Calculated properties

Formula & Symmetry & Case & Method & Volume [Å3/atom] \\
\hline
orthorhombic B$_{8}$P$_{6}$SbAs & Amm2, orthorhombic & under uniaxial strain of -3.6% in the [001] direction & DFT-r2SCAN & 12 \\